First-principles data

Task: estimate the LDA result for In3AlN2As2 [Cm].
Answer: volume per atom 20.9 Å3/atom

Task: estimate the r2SCAN+rVV10 result for Nb8AsP7 [Cmm2].
Answer: volume per atom 16.1 Å3/atom